[DFT (r2SCAN)] MnCo2 [#227]: plasma energy = 6.21 eV, root-mean-square Fermi velocity = 4.67 ×10⁵ m/s, electrical resistivity times electron MFP = 7.50 ×10⁻¹⁶ Ω m², degree of spin polarization of the current = 50 %
[DFT (r2SCAN)] TiNbC2 [#123]: plasma energy = 6.01 eV, root-mean-square Fermi velocity = 7.06 ×10⁵ m/s, electrical resistivity times electron MFP = 9.80 ×10⁻¹⁶ Ω m², minimum plasma energy ħω_p = 5.93 eV, largest principal value of ω_p = 6.17 eV, product of resistivity and electron mean free path along the most favourable axis = 9.53 ×10⁻¹⁶ Ω m²
[DFT (r2SCAN)] La2Mg3Co2 [#12]: plasma energy = 2.06 eV, root-mean-square Fermi velocity = 2.70 ×10⁵ m/s, electrical resistivity times electron MFP = 34.3 ×10⁻¹⁶ Ω m², minimum plasma energy ħω_p = 1.82 eV, largest principal value of ω_p = 2.18 eV, product of resistivity and electron mean free path along the most favourable axis = 30.2 ×10⁻¹⁶ Ω m²
[DFT (r2SCAN)] Y3RhIn3Ge2 [#189]: plasma energy = 2.76 eV, root-mean-square Fermi velocity = 5.11 ×10⁵ m/s, electrical resistivity times electron MFP = 34.0 ×10⁻¹⁶ Ω m², minimum plasma energy ħω_p = 2.64 eV, largest principal value of ω_p = 2.98 eV, product of resistivity and electron mean free path along the most favourable axis = 26.2 ×10⁻¹⁶ Ω m²
[DFT (r2SCAN)] CuSc6S5 [#12]: plasma energy = 2.53 eV, root-mean-square Fermi velocity = 3.46 ×10⁵ m/s, electrical resistivity times electron MFP = 29.3 ×10⁻¹⁶ Ω m², minimum plasma energy ħω_p = 2.30 eV, largest principal value of ω_p = 2.67 eV, product of resistivity and electron mean free path along the most favourable axis = 26.6 ×10⁻¹⁶ Ω m²
[DFT (r2SCAN)] Hf7AuC5 [#63]: plasma energy = 3.07 eV, root-mean-square Fermi velocity = 4.54 ×10⁵ m/s, electrical resistivity times electron MFP = 25.5 ×10⁻¹⁶ Ω m², minimum plasma energy ħω_p = 1.94 eV, largest principal value of ω_p = 4.09 eV, product of resistivity and electron mean free path along the most favourable axis = 15.5 ×10⁻¹⁶ Ω m²
[DFT (r2SCAN)] Ba2PdAu4Ga3 [#115]: plasma energy = 4.40 eV, root-mean-square Fermi velocity = 6.22 ×10⁵ m/s, electrical resistivity times electron MFP = 16.3 ×10⁻¹⁶ Ω m², minimum plasma energy ħω_p = 3.31 eV, largest principal value of ω_p = 4.85 eV, product of resistivity and electron mean free path along the most favourable axis = 13.3 ×10⁻¹⁶ Ω m²
[DFT (r2SCAN)] NbAgGa2 [#123]: plasma energy = 5.00 eV, root-mean-square Fermi velocity = 8.43 ×10⁵ m/s, electrical resistivity times electron MFP = 17.6 ×10⁻¹⁶ Ω m², minimum plasma energy ħω_p = 4.89 eV, largest principal value of ω_p = 5.21 eV, product of resistivity and electron mean free path along the most favourable axis = 15.9 ×10⁻¹⁶ Ω m²
[DFT (r2SCAN)] Mg14CuBi [#187]: plasma energy = 4.62 eV, root-mean-square Fermi velocity = 6.99 ×10⁵ m/s, electrical resistivity times electron MFP = 16.9 ×10⁻¹⁶ Ω m², minimum plasma energy ħω_p = 4.42 eV, largest principal value of ω_p = 5.01 eV, product of resistivity and electron mean free path along the most favourable axis = 15.1 ×10⁻¹⁶ Ω m²
[DFT (r2SCAN)] Rb2IrNb3O12 [#166]: plasma energy = 0.79 eV, root-mean-square Fermi velocity = 1.12 ×10⁵ m/s, electrical resistivity times electron MFP = 90.0 ×10⁻¹⁶ Ω m², minimum plasma energy ħω_p = 0.63 eV, largest principal value of ω_p = 1.05 eV, product of resistivity and electron mean free path along the most favourable axis = 52.2 ×10⁻¹⁶ Ω m²
[r2SCAN+rVV10] Sc3BiSb2 [#71]: plasma energy = 2.65 eV, root-mean-square Fermi velocity = 6.82 ×10⁵ m/s, electrical resistivity times electron MFP = 48.7 ×10⁻¹⁶ Ω m², minimum plasma energy ħω_p = 2.62 eV, largest principal value of ω_p = 2.68 eV, product of resistivity and electron mean free path along the most favourable axis = 48.0 ×10⁻¹⁶ Ω m²
[DFT (r2SCAN)] Ba6Ga5 [#71]: plasma energy = 1.59 eV, root-mean-square Fermi velocity = 3.09 ×10⁵ m/s, electrical resistivity times electron MFP = 68.0 ×10⁻¹⁶ Ω m², minimum plasma energy ħω_p = 1.15 eV, largest principal value of ω_p = 1.90 eV, product of resistivity and electron mean free path along the most favourable axis = 48.1 ×10⁻¹⁶ Ω m²
[DFT (r2SCAN)] Mg4IrSn [#2]: plasma energy = 2.41 eV, root-mean-square Fermi velocity = 3.86 ×10⁵ m/s, electrical resistivity times electron MFP = 36.4 ×10⁻¹⁶ Ω m², minimum plasma energy ħω_p = 2.03 eV, largest principal value of ω_p = 2.80 eV, product of resistivity and electron mean free path along the most favourable axis = 28.9 ×10⁻¹⁶ Ω m²
[DFT (r2SCAN)] hcp Gd [P63/mmc]: plasma energy = 3.04 eV, root-mean-square Fermi velocity = 4.71 ×10⁵ m/s, electrical resistivity times electron MFP = 25.4 ×10⁻¹⁶ Ω m², minimum plasma energy ħω_p = 2.86 eV, largest principal value of ω_p = 3.38 eV, product of resistivity and electron mean free path along the most favourable axis = 21.2 ×10⁻¹⁶ Ω m²
[DFT (r2SCAN)] gamma-ZrNiH3: plasma energy = 3.97 eV, root-mean-square Fermi velocity = 4.38 ×10⁵ m/s, electrical resistivity times electron MFP = 14.4 ×10⁻¹⁶ Ω m², minimum plasma energy ħω_p = 3.45 eV, largest principal value of ω_p = 4.38 eV, product of resistivity and electron mean free path along the most favourable axis = 11.8 ×10⁻¹⁶ Ω m²
[DFT (r2SCAN)] Ni3IrSb8 [#10]: plasma energy = 3.62 eV, root-mean-square Fermi velocity = 5.62 ×10⁵ m/s, electrical resistivity times electron MFP = 22.9 ×10⁻¹⁶ Ω m², minimum plasma energy ħω_p = 2.81 eV, largest principal value of ω_p = 4.43 eV, product of resistivity and electron mean free path along the most favourable axis = 15.9 ×10⁻¹⁶ Ω m²